DFT-PBEsol run on tetragonal Ru₂Ge₃, substitutional Mo impurity at the Ge site (5-fold site), 4.17% Mo finished: computed gap between the highest occupied and lowest unoccupied levels = 0.000 eV
EAM (force field) run on Ta₃W₃Mo intermetallic in R3m, no. 160, (112̄0) face, 9.0 Å film finished: surface formation energy = 2.3 J m⁻²
optB88-vdW run on Sr₂AuIn₃ intermetallic in Cm, no. 8, substitutional Tl impurity at the In site (site 3 of 3), 1 in 12 (remark: doubtful: it includes the strain energy of another functional's geometry) finished: substitutional energy = 0.3 eV
r2SCAN+D3(BJ) run on ordered In₀.₄Al₀.₆N(100) slab in C2, no. 5, 10.9 Å film finished: computed band gap Eg = 0.7 eV